DFT results

MgPb2SnSe4 in C2/m, (010) surface, 6.3 Å film by PBEsol => surface energy γ 0.56 J m⁻²
V2CoPd in P4/mmm, (110) surface, 5.5 Å film by MS-PBEl (remark: doubtful: it includes the strain energy of another functional's geometry) => surface energy γ 2.53 J m⁻²
(11-20) Zr4CuC2N surface in No. 166, film thickness 4.9 Å by PBEsol => surface energy γ 2.64 J m⁻²
(001) CaMgGe surface in No. 62, film thickness 8.3 Å by LDA (remark: doubtful: it includes the strain energy of another functional's geometry) => surface energy γ 0.93 J m⁻²